DFT results

crystal & symmetry & theory & result \\
\hline
Li2Ag2Al & C2/m & r2SCAN & shortest Ag–Al distance 2.70 Å; shortest Li–Ag distance 2.71 Å \\
CoIrPd & Pmmn & r2SCAN & shortest Co–Ir distance 2.61 Å; shortest Co–Pd distance 2.66 Å \\
Ba₃Ca₃As₄P₂ & P6̄2m & r2SCAN+rVV10 & shortest P–P bond length 2.39 Å; shortest As–As bond length 2.44 Å; shortest Ca–As distance 3.08 Å; shortest Ba–P distance 3.15 Å \\
PdHg & P213 & r2SCAN & shortest Pd–Hg distance 2.79 Å \\